According to r2SCAN, Ni solute at the Σ13 (510)/[001] symmetrical tilt grain boundary of fcc Cu (solute swapped for a Cu atom 1.8 Å from the plane of the boundary, one per 0.98 nm² of boundary area) (remark: this method missed its lab check) has a solute segregation energy, referenced to a substitutional site in bulk Cu (negative values favour segregation) of 0.01 eV.
According to ωB97M-V/SMD//B3LYP-D4, the aqueous cleavage of the Mo-O bond of MoO2(OH)-OMoO2OH (a cluster model of MoO3) by H2O2 (keeping its O-O bond) (3 further explicit waters, etchant at 1 mol/L, a path on which the metal first binds the new group) (remark: this method missed its lab check; includes the metal's uptake of water; the metal may hold too few waters; forms with a further bridge, which can be much lower, were left out) has a Gibbs free energy of association of the separated reactants into the reactant complex at 25 °C of -0.8 kJ/mol, a relative Gibbs energy of TS1 (Mo-O formation, 25 °C, separated reactants taken as zero) of 18.4 kJ/mol, a Gibbs free energy at 25 °C of intermediate Int1 (after the metal binds a new ligand other than water, before bond cleavage) referenced to the infinitely separated reactants of 4.2 kJ/mol, a ΔG of the second intermediate vs. separated reactants (bond intact, new ligand other than H2O on the metal, 25 °C) of -11.9 kJ/mol and a Gibbs free energy of TS3 (H transfer) relative to the separated reactants at 25 °C of 21.2 kJ/mol.